Calculated properties

Q: What does MS1 give for magnesium beryllium selenide (MgBeSe2) (I-42d, tetragonal)?
A: The average electron effective mass is 0.39 m_0.

Q: What does HISS+SOC give for ZrOTe (P4/nmm, tetragonal)?
A: The average electron effective mass is 1.02 m_0.

Q: What does DFT-r2SCAN give for CsRbK2Pd2Te4 (C2, monoclinic) (remark: doubtful)?
A: The average electron effective mass is 0.48 m_0.

Task: estimate the DFT-r2SCAN result for Al8AsP3Sb4 (C2, monoclinic) (remark: doubtful).
Answer: average electron effective mass 0.33 m_0

Task: estimate the DFT-PBEsol result for Mg2SiO4 (Fd-3m).
Answer: average electron effective mass 0.39 m_0

Q: What does DFT-PBEsol give for Sr8TeSe3H8 (C2/m, monoclinic) (remark: doubtful: it relaxed to a cell whose proportions differ from the given one's by over 8%)?
A: The average electron effective mass is 0.40 m_0.

Task: estimate the TASK result for Ag2CdSiSeTe3 (Cm, monoclinic).
Answer: average electron effective mass 0.15 m_0

Task: estimate the DFT-r2SCAN result for HgZnSTe (Cm).
Answer: average electron effective mass 0.06 m_0

Task: estimate the HSE06+D3 result for 4H-silver iodide.
Answer: average electron effective mass 0.25 m_0
In the lab, AgI (phase not stated) shows an electron mass of 0.53 m_e (weighted average over directions).

Task: estimate the revTPSS result for hafnon (hafnium silicate) (remark: doubtful).
Answer: average electron effective mass 3.20 m_0

Q: What does SOGGA give for MgCdHgZnS4 (I-4, tetragonal)?
A: The average electron effective mass is 0.15 m_0.

Q: What does mBEEF give for yttrium scandium indium nitride (Y3Sc3In2N8) (P2/m, monoclinic)?
A: The average electron effective mass is 0.36 m_0.

Task: estimate the optB88-vdW result for a sheet of NaH3O2 (Pbca) (1 layer).
Answer: average electron effective mass 0.62 m_0

Task: estimate the r2SCAN+D3(BJ)+SOC result for potassium zirconium fluoride (KZrF5) (Immm, orthorhombic) (remark: doubtful).
Answer: average electron effective mass 2.85 m_0

Q: What does DFT-r2SCAN give for Yb4H4BrCl3 (I4mm, tetragonal)?
A: The average electron effective mass is 0.61 m_0.

Q: What does DFT-PBEsol give for indium aluminum gallium sulfide (In2AlGaS4) (C2, monoclinic)?
A: The average electron effective mass is 0.24 m_0.

Task: estimate the DFT-PBEsol result for Cd2Si2PAs3 (C2, monoclinic).
Answer: average electron effective mass 0.08 m_0

Q: What does N12 give for ScSiTe3 (P-31m)?
A: The average electron effective mass is 0.54 m_0.

Task: estimate the DFT (LDA) result for gallium aluminum sulfide (GaAlS3) (Pnma, orthorhombic).
Answer: average electron effective mass 0.49 m_0

Task: estimate the rVV10 result for vanadyl phosphate (VPO5) (P4/nmm, tetragonal).
Answer: average electron effective mass 1.99 m_0

Task: estimate the TM result for CrSeI (P2_1/m, monoclinic) (remark: doubtful).
Answer: average electron effective mass 1.43 m_0

Q: What does r2SCAN+SOC give for Sc2S2Se (Immm, orthorhombic)?
A: The average electron effective mass is 0.49 m_0.

Task: estimate the HISS result for Cu2GeS3 (Cmc21).
Answer: average electron effective mass 0.25 m_0

Q: What does PBEsol+D3(BJ) give for Ga4TeS3 (Cm)?
A: The average electron effective mass is 0.19 m_0.

Q: What does vdW-DF3-opt2 give for Ba2TeH2 (I4/mmm, tetragonal)?
A: The average electron effective mass is 0.43 m_0.

Q: What does r2SCAN+SOC give for potassium palladium hydride (KPdH) (Cmcm, orthorhombic)?
A: The average electron effective mass is 0.50 m_0.

Task: estimate the DFT (LDA) result for Li2ZnSiSeSTe2 (P1, triclinic) (remark: doubtful).
Answer: average electron effective mass 0.28 m_0

Task: estimate the DFT-r2SCAN result for cesium potassium hydride (CsK4H5) (C2/m, monoclinic).
Answer: average electron effective mass 0.60 m_0

Q: What does DFT-PBEsol give for Cu2AlGaBr8 (C2)?
A: The average electron effective mass is 0.43 m_0.

Q: What does DFT-PBEsol give for SnC6Si (I-4)?
A: The average electron effective mass is 0.82 m_0.

Q: What does N12-SX give for a two-dimensional crystal of tellurium trioxide (TeO3) (C2/m, monoclinic) (layer count 3)?
A: The average electron effective mass is 0.44 m_0.

Task: estimate the DFT-r2SCAN result for FeGeOSe (Pca2_1, orthorhombic) (remark: not the ground state).
Answer: average electron effective mass 0.91 m_0